Calculated properties

Compound & Symmetry & Case & Method & Elastic shear modulus [GPa] & Tensile modulus [GPa] & experimental value \\
\hline
TlBO2 & #4 & - & r2SCAN+rVV10 & 12 & 30 & - \\
FeCr3Hf2 & #166 & spin-unpolarized & GGA-PBE & 65 & 177 & - \\
URh2O6 & #162 & - & r2SCAN+U & 74 & 200 & - \\
ScBiSe3 & #10 & - & r2SCAN+rVV10 & 21 & 52 & - \\
HgLu2Se4 & #227 & - & r2SCAN+rVV10 & 18.8 & 51.3 & - \\
Ba5In5Pb & P-6m2 & - & r²SCAN & 16 & 40 & - \\
GaAuMg & #194 & - & GGA-PBE & 21 & 57 & - \\
LaPtAu & Ima2 & - & r2SCAN+rVV10 & 18.3 & 51.8 & - \\
PtPdS2 & #47 & - & r²SCAN & 28 & 79 & - \\
SnVK3As4 & #4 & - & r²SCAN & 9 & 23 & - \\
CaBe2N2 & Fddd & - & GGA-PBE & 104 & 256 & - \\
fluorite-type CoSi2 & - & - & GGA-PBE & 68 & 181 & Young's modulus = 160 GPa \\
CuZr & #221 & spin-unpolarized & r²SCAN & 28 & 78 & CuZr (amorphous): shear modulus = 28.7 GPa (ultrasonic velocity), Young's modulus = 85.3 GPa (293 K) \\
SnCuY & #194 & - & r²SCAN & 49 & 122 & - \\
CeB3C3 & #223 & - & GGA-PBE & 163.6 & 403 & - \\
TaWB2 & Amm2 & - & r²SCAN & 216 & 532 & - \\